Computed values

formula & case & theory & remark & result \\
\hline
single Ir-for-Mo substitution 3.1 Å under the terminating Si plane of tetragonal MoSi$_2$(112) & - & rev-vdW-DF2 & this method missed its lab check on pure metals & substitutional formation energy E$_{form}$ (Ir supplied by solid iridium, Mo removed to solid molybdenum) 0.23 eV; segregation energy E$_{seg}$ with respect to the same type of site at a depth of 5.0 Å (negative if this site is favoured) -0.22 eV \\
single W_Al defect 1.1 Å beneath the Al-terminated Al$_3$Ti(110) surface & - & r2SCAN+rVV10 on rescaled rev-vdW-DF2 geometries & the same calculation in rev-vdW-DF2 missed its lab check on pure metals & substitutional formation energy E$_{form}$ (W supplied by solid tungsten, Al removed to solid aluminum) 0.97 eV; segregation energy E$_{seg}$ with respect to the same type of site at a depth of 4.0 Å (negative if this site is favoured) -0.19 eV \\
substitutional Mg at the Si site 4.9 Å below the Ni/Si-terminated NiSi(111) surface & lattice parameters b < a < c & BEEF-vdW on rescaled rev-vdW-DF2 geometries & the same calculation in rev-vdW-DF2 missed its lab check on pure metals & substitutional formation energy E$_{form}$ (Mg supplied by solid magnesium, Si removed to solid silicon) 0.56 eV \\
Nb(110) slab with a single P-for-Nb substitution at 2.2 Å depth & - & BEEF-vdW on rescaled rev-vdW-DF2 geometries & the same calculation in rev-vdW-DF2 missed its lab check on pure metals & E$_{subst}$ for P replacing Nb, with μ(P) = E(PH$_3$, gas) − (3/2)E(H$_2$, gas) and μ(Nb) = E(solid Nb) per atom -0.78 eV; segregation energy E$_{seg}$ with respect to the same type of site at a depth of 4.6 Å (negative if this site is favoured) 0.45 eV \\
one copper atom incorporated on the molybdenum sublattice of Mo$_3$Si at 4.1 Å below the silicon-terminated (110) face & - & RPBE on rescaled rev-vdW-DF2 geometries & the same calculation in rev-vdW-DF2 missed its lab check on pure metals & substitutional formation energy E$_{form}$ (Cu supplied by solid copper, Mo removed to solid molybdenum) 1.70 eV \\
substitutional W at the Co site 2.1 Å below the Al/Co-terminated CoAl(110) surface & - & rev-vdW-DF2 & this method missed its lab check on pure metals & substitution energy ΔE$_{sub}$ (W source: solid W, Co sink: bulk ferromagnetic Co) 2.00 eV; segregation energy E$_{seg}$ with respect to the same type of site at a depth of 4.1 Å (negative if this site is favoured) -1.05 eV \\
Si substituting for Ta in amorphous Ru$_{37}$Ta$_{37}$N$_{26}$ & site-averaged & r2SCAN & not checked against measurements; a learned potential made the glass; only 2 sites gave a value & E$_f$ of the substitutional defect relative to bulk Si and bulk Ta 1.49 eV \\
Ag in place of one Pt atom 4.0 Å below the Si-terminated PtSi(011) surface & axes b < a < c & rev-vdW-DF2 & this method missed its lab check on pure metals & substitutional formation energy E$_{form}$ (Ag supplied by solid silver, Pt removed to solid platinum) 2.07 eV \\
substitutional tantalum impurity on a host site 0.7 Å below the stepped (211) face of rhodium & - & BEEF-vdW on rescaled rev-vdW-DF2 geometries & the same calculation in rev-vdW-DF2 missed its lab check on pure metals & substitutional formation energy E$_{form}$ (Ta supplied by solid tantalum, Rh removed to solid rhodium) -1.82 eV; segregation energy E$_{seg}$ with respect to the same type of site at a depth of 4.5 Å (negative if this site is favoured) 0.06 eV \\
one Ti atom in Ru(0001) (substitutional site, top surface layer) & - & BEEF-vdW on rescaled rev-vdW-DF2 geometries & the same calculation in rev-vdW-DF2 missed its lab check on pure metals & substitutional formation energy E$_{form}$ (Ti supplied by solid titanium, Ru removed to solid ruthenium) -1.37 eV; segregation energy E$_{seg}$ with respect to the same type of site at a depth of 4.2 Å (negative if this site is favoured) -0.39 eV \\
single Ta_Si defect 4.5 Å beneath the Si-terminated CoSi$_2$(111) surface & - & r2SCAN+rVV10 on rescaled rev-vdW-DF2 geometries & the same calculation in rev-vdW-DF2 missed its lab check on pure metals; the thin clean slab is slightly more stable with its upper planes slid & substitutional formation energy E$_{form}$ (Ta supplied by solid tantalum, Si removed to solid silicon) 0.70 eV; segregation energy E$_{seg}$ with respect to the same type of site at a depth of 6.1 Å (negative if this site is favoured) 0.03 eV \\
Ni in place of one Cu atom 3.5 Å below the Al-terminated θ-CuAl2(001) surface & - & BEEF-vdW on rescaled rev-vdW-DF2 geometries & the same calculation in rev-vdW-DF2 missed its lab check on pure metals & ΔE$_{subst}$ with ferromagnetic Ni(s) as source and Cu(s) as sink -1.04 eV \\